DFT (r2SCAN) run on Ga-Zn-O in the amorphous phase (Ga:Zn at. ratio 5:1), Ga atom (bonded to 4 O and 1 H; to 5 O without the defect; 2.02 Å from the defect) at an O vacancy holding one H (charge +1; as H on metal; the missing O was bonded to 3 Ga; nearest metals Ga at 1.9 Å, Ga at 2.0 Å, Ga at 2.1 Å, Ga at 3.0 Å and Ga at 3.5 Å) (remark: not checked against measurements; a learned potential made the glass; without the cell's charged background, about 0.2 eV higher per unit of positive charge; with the core hole its sign may differ) finished: initial-state Ga 1s binding-energy shift (relative to its element's mean in the defect-free film) = 0.63 eV, initial-state Ga 1s binding-energy shift (relative to the same atom without the defect) = 0.58 eV
DFT (r2SCAN) run on Ga-Zn-O in the amorphous phase (Ga:Zn at. ratio 2:1), Ga atom (bonded to 4 O; 1.95 Å from the defect) at an O vacancy (charge +2; the missing O was bonded to 2 Ga and 1 Zn; nearest metals Ga at 2.0 Å, Ga at 2.4 Å, Zn at 2.9 Å, Ga at 3.0 Å and Zn at 3.7 Å) (remark: not checked against measurements; a learned potential made the glass; includes a lasting rearrangement of the glass; without the cell's charged background, about 0.2 eV higher per unit of positive charge; with the core hole its sign may differ) finished: initial-state Ga 1s binding-energy shift (relative to its element's mean in the defect-free film) = 0.61 eV, initial-state Ga 1s binding-energy shift (relative to the same atom without the defect) = 0.38 eV
DFT (r2SCAN) run on amorphous Ga₂O₃ (a-Ga₂O₃), Ga atom (bonded to 5 O; 3.38 Å from the defect) at an O vacancy holding one H (charge -1; as H on metal; the missing O was bonded to 3 Ga; nearest metals Ga at 1.4 Å, Ga at 1.5 Å, Ga at 2.6 Å, Ga at 2.8 Å and Ga at 3.4 Å) (remark: not checked against measurements; a learned potential made the glass; the structure isn't a minimum in HSE06; metals trap two of the electrons; without the cell's charged background, about 0.2 eV higher per unit of positive charge; with the core hole its sign may differ) finished: initial-state Ga 1s binding-energy shift (relative to its element's mean in the defect-free film) = 0.59 eV, initial-state Ga 1s binding-energy shift (relative to the same atom without the defect) = -0.33 eV
DFT (r2SCAN) run on In-Ga-O in the amorphous phase (In:Ga at. ratio 1:2), Ga atom (bonded to 5 O; 3.36 Å from the defect) at interstitial H (charge -1; as H on metal; nearest metals Ga at 1.6 Å, Ga at 2.2 Å, Ga at 2.6 Å, In at 2.8 Å and Ga at 3.1 Å) (remark: not checked against measurements; a learned potential made the glass; usually not the lowest form at this charge; without the cell's charged background, about 0.2 eV higher per unit of positive charge; with the core hole its sign may differ) finished: initial-state Ga 1s binding-energy shift (relative to its element's mean in the defect-free film) = -0.15 eV, initial-state Ga 1s binding-energy shift (relative to the same atom without the defect) = -0.01 eV
DFT (r2SCAN) run on amorphous 3:2:1 indium-gallium-zinc oxide, Ga atom (bonded to 4 O; 3.63 Å from the defect) at an O vacancy holding one H (charge -1; as H on metal; the missing O was bonded to 2 In, 1 Ga and 1 Zn; nearest metals Ga at 1.6 Å, In at 2.1 Å, In at 2.2 Å, Zn at 2.9 Å and Zn at 3.0 Å) (remark: not checked against measurements; a learned potential made the glass; it may ionize in a larger cell; metals trap two of the electrons, and in HSE06 such forms are almost never as stable as charge +1; without the cell's charged background, about 0.2 eV higher per unit of positive charge; with the core hole its sign may differ) finished: initial-state Ga 1s binding-energy shift (relative to its element's mean in the defect-free film) = -0.55 eV, initial-state Ga 1s binding-energy shift (relative to the same atom without the defect) = -0.02 eV
DFT (r2SCAN) run on Ga-Zn-O in the amorphous phase (Ga:Zn at. ratio 1:1), Ga atom (neighbours O at 1.80, 1.85 and 1.87 Å; H at 1.57 Å; nearest metal Zn at 3.00 Å; 1.57 Å from the defect) at an O vacancy holding two H (charge 0; as two H on metals; the missing O was bonded to 2 Ga and 1 Zn; nearest metals Ga at 1.7 Å, Ga at 2.0 Å, Zn at 2.4 Å, Zn at 3.0 Å and Zn at 3.3 Å) (remark: not checked against measurements; a learned potential made the glass; with the core hole its sign may differ) finished: initial-state Ga 1s binding-energy shift (relative to its element's mean in the defect-free film) = -0.33 eV, initial-state Ga 1s binding-energy shift (relative to the same atom without the defect) = 0.01 eV
DFT (r2SCAN) run on amorphous 2:3:1 indium-gallium-zinc oxide, Ga atom (neighbours O at 1.83, 1.90, 1.90, 1.98 and 2.02 Å; nearest metal Ga at 2.77 Å; 2.55 Å from the defect) at interstitial H (charge +1; as a hydroxyl; nearest metals Ga at 2.5 Å, Ga at 2.6 Å, Ga at 2.6 Å, Zn at 2.7 Å and In at 2.8 Å) (remark: not checked against measurements; a learned potential made the glass; without the cell's charged background, about 0.2 eV higher per unit of positive charge; with the core hole its sign may differ) finished: initial-state Ga 1s binding-energy shift (relative to its element's mean in the defect-free film) = -0.23 eV, initial-state Ga 1s binding-energy shift (relative to the same atom without the defect) = 0.39 eV
DFT (r2SCAN) run on amorphous 1:4:1 indium-gallium-zinc oxide, Ga atom (bonded to 5 O; 3.78 Å from the defect) at an O vacancy (charge +2; the missing O was bonded to 1 In, 1 Ga and 1 Zn; nearest metals Zn at 2.2 Å, In at 2.4 Å, Ga at 2.7 Å, Ga at 3.2 Å and Ga at 3.8 Å) (remark: not checked against measurements; a learned potential made the glass; without the cell's charged background, about 0.2 eV higher per unit of positive charge; with the core hole its sign may differ) finished: initial-state Ga 1s binding-energy shift (relative to its element's mean in the defect-free film) = -0.22 eV, initial-state Ga 1s binding-energy shift (relative to the same atom without the defect) = 0.03 eV
DFT (r2SCAN) run on In-Ga-O in the amorphous phase (In:Ga at. ratio 1:5), Ga atom (bonded to 6 O; 3.51 Å from the defect) at interstitial H (charge -1; as a hydroxyl; nearest metals Ga at 2.5 Å, Ga at 2.5 Å, Ga at 2.6 Å, Ga at 2.6 Å and Ga at 3.0 Å) (remark: not checked against measurements; a learned potential made the glass; metals trap two of the electrons, and in HSE06 such forms are almost never as stable as charge +1; without the cell's charged background, about 0.2 eV higher per unit of positive charge; with the core hole its sign may differ) finished: initial-state Ga 1s binding-energy shift (relative to its element's mean in the defect-free film) = 0.03 eV, initial-state Ga 1s binding-energy shift (relative to the same atom without the defect) = 0.15 eV